DFT results

orthorhombic ordered SrAg₂Te₀.₅S₁.₅ (Amm2) / RPA@r²SCAN (remark: doubtful: the cell and its end members may not have kept one structure) / energy of mixing from SrAg2Te2 and SrAg2S2 in the I4/mmm structure: 28.46 meV/atom